ordered CuIn0.5Al0.5S0.5Se1.5 (P1)
functional: hybrid DFT (HSE06)
theoretical largest eigenvalue gap in the neighborhood of the Fermi level: 1.594 eV
theoretical E_gap (HOMO-LUMO): 1.594 eV

ordered Cd0.5Zn0.5S0.25Se0.75 (Amm2)
functional: DD-r2SCANH
theoretical largest eigenvalue gap in the neighborhood of the Fermi level: 2.257 eV
theoretical E_gap (HOMO-LUMO): 2.257 eV

double perovskite MgLa2GeO6, neutral V_O, 30-atom cell
functional: hybrid DFT (HSE06)
theoretical largest eigenvalue gap in the neighborhood of the Fermi level: 3.043 eV
theoretical E_gap (HOMO-LUMO): 3.043 eV

Mg16PSe15 (Imm2)
functional: hybrid DFT (HSE06)
theoretical largest eigenvalue gap in the neighborhood of the Fermi level: 1.780 eV
theoretical E_gap (HOMO-LUMO): 1.530 eV
maximum local spin moment: 0.493 μB